Computed values

Task: estimate the r2SCAN+U result for the (100) surface of Cr2SnTeO8 (Cmmm) (ending in 2 O over Cr2SnTeO4, from the bulk band edges).
Answer: electron affinity (EA) 4.8 eV

Task: estimate the r2SCAN meta-GGA result for As1 Be1 Ge1 P1 (010) (No. 9) (terminated by BeP over GeAs, from the bulk band edges).
Answer: electron affinity (EA) 4.4 eV

Task: estimate the HSE06 hybrid DFT result for Cd1 Cu1 O4 V1 (111) (No. 63) (terminated by a half layer of Cd over O, from the bulk band edges).
Answer: electron affinity (EA) 3.4 eV

Task: estimate the r2SCAN meta-GGA result for the (100) surface of K3NpO4(OH)2·2H2O (P21/c) (ending in H over O and K, from the bulk band edges).
Answer: electron affinity (EA) 2.6 eV

Q: What does HSE06 hybrid DFT give for scandium sesquitelluride (011) (No. 71) (terminated by Te over Sc, Te and Sc, from the bulk band edges)?
A: The electron affinity (EA) is 4.6 eV.

Q: What does r2SCAN+rVV10 give for Cu2 Hg1 S1 Si1 Te3 (11-1) (No. 8) (terminated by a half layer of Hg over S, from the bulk band edges)?
A: The electron affinity (EA) is 4.5 eV.

Task: estimate the r2SCAN meta-GGA result for As1 O6 Sb1 Sr1 (10-10) (No. 149) (terminated by 2 O over Sb, from the bulk band edges).
Answer: electron affinity (EA) 4.4 eV

Task: estimate the r2SCAN meta-GGA result for Cu1 O6 Se2 Sr1 (201) (No. 15) (terminated by a half layer of Sr over SeO, from the bulk band edges).
Answer: electron affinity (EA) 4.0 eV

Task: estimate the HSE06 hybrid DFT result for the (10-14) surface of Ba4Nb2O9 (P63/m) (ending in 3 O over NbO2, from the bulk band edges).
Answer: electron affinity (EA) 0.7 eV

Task: estimate the r2SCAN meta-GGA result for Bi1 O6 Sr1 Ta1 (10-12) (No. 163) (terminated by 2 O over O, from the bulk band edges).
Answer: electron affinity (EA) 5.5 eV

Task: estimate the HSE06 hybrid DFT result for the (001) surface of MnSO4 (Cmcm) (ending in half a plane of Mn over O, from the bulk band edges).
Answer: electron affinity (EA) 0.6 eV

Task: estimate the r2SCAN meta-GGA result for B2 Ba2 Cl1 Gd1 O6 (101) (No. 11) (terminated by Cl over 2 O, from the bulk band edges).
Answer: electron affinity (EA) 1.4 eV

Task: estimate the r2SCAN meta-GGA result for niobium(IV) oxide (10-1) (No. 14) (terminated by O over O and Nb, from the bulk band edges).
Answer: electron affinity (EA) 4.7 eV

Q: What does r2SCAN meta-GGA give for pyrochlore scandium pyrosilicate (110) (terminated by a half layer of ScSi over 2 O, from the bulk band edges)?
A: The electron affinity (EA) is 2.5 eV.

Q: What does r2SCAN meta-GGA give for pseudobrookite magnesium dititanate (023) (terminated by O over O and O, from the bulk band edges)?
A: The electron affinity (EA) is 4.2 eV.

Q: What does r2SCAN+rVV10 give for Cl5 K1 Sn2 (101) (No. 140) (terminated by a half layer of Cl over Cl and Sn, from the bulk band edges)?
A: The electron affinity (EA) is 3.4 eV.

Task: estimate the HSE06 hybrid DFT result for Ga2 Ge1 Te1 (101) (No. 122) (terminated by a half layer of Ga over Te, from the bulk band edges).
Answer: electron affinity (EA) 3.7 eV

Task: estimate the r2SCAN meta-GGA result for Ba3 O7 Ti2 (001) (No. 139) (terminated by BaO over TiO₂, from the bulk band edges).
Answer: electron affinity (EA) 1.0 eV

Q: What does r2SCAN meta-GGA give for the (001) surface of BaSr3Ti4O12 (P4/mmm) (ending in TiO2 over SrO, TiO2, SrO, TiO2 and SrO, from the bulk band edges)?
A: The electron affinity (EA) is 4.3 eV.

Q: What does r2SCAN meta-GGA give for the (110) surface of AgZn2AlSe4 (I-42m) (ending in Se over 2 Zn, from the bulk band edges)?
A: The electron affinity (EA) is 4.3 eV.

Task: estimate the HSE06 hybrid DFT result for O6 Si2 W1 (11-1) (No. 15) (terminated by O over Si, from the bulk band edges).
Answer: electron affinity (EA) 5.0 eV

Q: What does HSE06 hybrid DFT give for F3 Mg3 N1 (100) (No. 221) (terminated by MgF₂ over Mg₂NF, from the bulk band edges)?
A: The electron affinity (EA) is -0.1 eV.

Q: What does HSE06 hybrid DFT give for Ca2 O9 V2 (110) (No. 15) (terminated by 2 O over CaO₂, from the bulk band edges)?
A: The electron affinity (EA) is 3.6 eV.

Task: estimate the HSE06 hybrid DFT result for Cd1 Hg1 Te2 (010) (No. 8) (terminated by Cd1 Hg1 Te2 over Cd1 Hg1 Te2, from the bulk band edges).
Answer: electron affinity (EA) 4.7 eV

Task: estimate the r2SCAN+rVV10 result for Cd1 Sb2 (100) (No. 98) (terminated by a half layer of Cd over Sb, from the bulk band edges).
Answer: electron affinity (EA) 4.5 eV

Task: estimate the r2SCAN+rVV10 result for Ag1 Ba1 P1 (10-11) (No. 194) (terminated by a half layer of Ba over Ag, from the bulk band edges).
Answer: electron affinity (EA) 1.9 eV

Q: What does HSE06 hybrid DFT give for the (110) surface of CdZnO2 (Pna21) (ending in O over Zn, from the bulk band edges)?
A: The electron affinity (EA) is 5.2 eV.

Task: estimate the r2SCAN meta-GGA result for the (011) surface of Ba6Mg7F26 (Immm) (ending in 2 F (out of BaF2) over 2 Mg, from the bulk band edges).
Answer: electron affinity (EA) 0.6 eV

Task: estimate the HSE06 hybrid DFT result for C₄H₁₄MnN₈O₆ (121) (No. 2) (terminated by O over H, from the bulk band edges).
Answer: electron affinity (EA) 4.4 eV

Q: What does HSE06 hybrid DFT give for barium metaphosphate (001) (No. 19) (terminated by O over O and P, from the bulk band edges)?
A: The electron affinity (EA) is 1.1 eV.

Task: estimate the HSE06 hybrid DFT result for Ca1 Cu1 F4 (101) (No. 140) (terminated by F over Ca, from the bulk band edges).
Answer: electron affinity (EA) 2.5 eV

Q: What does HSE06 hybrid DFT give for stannite-type copper cobalt tin selenide (112) (terminated by 2.5 Se (out of 3 Se) over Se, from the bulk band edges)?
A: The electron affinity (EA) is 5.2 eV.